Calculated properties

Formula; Space group; System; Functional; Remark; Result
W4MoS10; Cm; sheet, 2 layers; PBE+D3(BJ); -; "nearest-neighbor distance averaged over all atoms 2.406 Å; thickness excluding van der Waals radii 9.208 Å; average interlayer spacing 6.054 Å"
zinc-blende ZnS; F-43m; (110) surface, 5.7 Å film; rev-vdW-DF2; doubtful: it includes the strain energy of another functional's geometry; γ_surf 0.64 J m⁻²
ZrTi2N3(10-10) surface; No. 164; d_slab = 10.6 Å; DFT-PBEsol; -; γ_surf 2.89 J m⁻²
fluorite-type CoSi2; Fm-3m; neutral Si vacancy, 24-atom cell; DFT (LDA); -; N(E) within ~0.4 eV of E_F 0.453 states/eV per atom